We ran r2SCAN on the (120) surface of gadolinium aluminum vanadium oxide Gd7AlV8O32 in Fmm2, No. 42 and found that its E_surf is 0.8 J/m2. When Zn3SnAs2Te2 in P-4m2, No. 115 is calculated with DD-r2SCANH with spin-orbit coupling, the DD-r²SCANH Eg(min. direct) − Eg(fundamental) is 0.00 eV. When the tantalum boride Ta2B in P-3m1, No. 164 is calculated with r2SCAN, the total magnetic moment per atom is 0.0 μB per atom. When the manganese tin oxide Mn2SnO6 in P-31m, No. 162 is calculated with HSE06, the calculated direct gap Eg^dir is 3.20 eV. We ran r2SCAN on the platinum gold tin telluride Pt2AuSn2Te2 in P-3m1, No. 164 and found that its elastic shear modulus is 22 GPa and its Young's modulus is 57 GPa. When the (130) surface of iron cobalt boride FeCo2B3 in Pnma, No. 62 is calculated with r2SCAN, the E_surf is 2.6 J/m2. When orthorhombic Mn2B in Fddd is calculated with r2SCAN, the total magnetic moment per atom is 0.0 μB per atom. We ran r2SCAN on the zinc platinum ruthenium oxide ZnPt2Ru3O12 in Cmmm, No. 65 and found that its total magnetic moment per atom is 0.1 μB per atom. We ran r2SCAN on Lu3Bi(BO3)4 in R3, No. 146 and found that its heat of formation is -3.0 eV atom⁻¹. We ran r2SCAN on the (010) surface of ScGaSiO5 in Pnma, No. 62 and found that its E_surf is 0.7 J/m2. We ran PBEsol on alpha-NaVO3 in C2/c and found that its total magnetic moment per atom is 0.0 μB per atom. When the (02-21) surface of rhombohedral perovskite BiAlO3 is calculated with G0W0@r2SCAN, with the vacuum from r2SCAN (remark: from the mean of two faces 0.9 eV apart), the IP (G0W0) is 7.10 eV and the G0W0 electron affinity is 2.69 eV. When the (001) surface of magnesium iridium germanide MgIr3Ge2 in Pnma, No. 62 is calculated with r2SCAN, the r2SCAN E_ads(H2O, molecular) is -0.86 eV. We ran r2SCAN on ZnSc3InGa4TiO15 in C2/m, No. 12 and found that its total magnetic moment per atom is 0.0 μB per atom. We ran HSE06 on Li2Ag8Be5Ge4SiS20 in I-4, No. 82 and found that its calculated Eg^SOC is 3.05 eV, its ρ_calc is 4.02 g/cc and its energy above the convex hull of competing phases is 0 meV per atom. We ran HSE06 on the barium strontium bismuth oxide BaSr3Bi2O in I4mm, No. 107 and found that its calculated band gap Eg is 1.2 eV. When Ni2MnRe2TeO14 in P-31c, No. 163 is calculated with r2SCAN+U+rVV10, the atomic volume is 13 Å³ per atom. When the scandium carbide Sc4C3 in Cmmm, No. 65 is calculated with r2SCAN+rVV10, the atomic volume is 15 Å³ per atom. When La3Bi5Sc7IrO24 in P1 is calculated with G0W0 with spin-orbit coupling, the calculated band gap Eg is 2.6 eV. When the (11-1) surface of Cs2PbS3 in C2/m is calculated with r2SCAN, the E_surf is 0.1 J/m2. We ran r2SCAN on the (112) surface of Nb5Ge3 in I4/mcm and found that its WF is 3.8 eV. We ran r2SCAN on Na2Fe2Co5Ni3P6 in P-4m2 and found that its atomic volume is 13 Å³ per atom. We ran r2SCAN+rVV10 on the lead bismuth telluride PbBiTe2 in R-3m, No. 166 and found that its heat of formation is -0.2 eV atom⁻¹. When the (110) surface of Ge2MoO6 in Pbcn, No. 60 is calculated with r2SCAN+U, the E_surf is 1.1 J/m2.